[ωB97X-D3(BJ)] gas-phase silylation Co(tmeda)Cl2 + SiHCl3 → Co(SiCl3)(tmeda)Cl + HCl, tmeda: tetramethylethylenediamine: Co-Si distance (new bond in the first product) = 2.38 Å, Co-Si Mayer bond order (new bond in the first product) = 0.87, Hirshfeld charge on the Co in the first product = 0.19 e, H-Cl distance (new bond in the second product) = 1.28 Å, H-Cl Mayer bond order (new bond in the second product) = 0.99